Computed values

- GdPdCd [P-62m]: r²SCAN bulk modulus B<sub>0</sub> 87 GPa
- Ca<sub>2</sub>SiB<sub>7</sub> [Cmmm]: r²SCAN bulk modulus B<sub>0</sub> 134 GPa
- UO2(OH)2 [Cmce]: r2SCAN+rVV10 bulk modulus B<sub>0</sub> 66 GPa
- Ti<sub>3</sub>VAl<sub>2</sub>C<sub>2</sub> [P3m1]: r²SCAN bulk modulus B<sub>0</sub> 154 GPa
- HfGeF<sub>8</sub> [C2/c]: r2SCAN+rVV10 bulk modulus B<sub>0</sub> 82 GPa
- Mg2Cu4ZnPb [P63/mmc]: r²SCAN bulk modulus B<sub>0</sub> 86 GPa
- Ti2FeIr4Zn [P4/mmm]: r²SCAN bulk modulus B<sub>0</sub> 243 GPa
- CaLaAl<sub>4</sub> [F-43m]: r²SCAN bulk modulus B<sub>0</sub> 65 GPa
- LaAuSb<sub>2</sub> [P4/nmm]: r2SCAN+rVV10 bulk modulus B<sub>0</sub> 73 GPa
- Tl2PbHgTe4 [C222]: r2SCAN+rVV10 bulk modulus B<sub>0</sub> 30 GPa
- V<sub>5</sub>Mo<sub>3</sub>CrSn [Cm]: GGA-PBE bulk modulus B<sub>0</sub> 202 GPa
- SnSb<sub>3</sub> [R-3m]: r²SCAN bulk modulus B<sub>0</sub> 31 GPa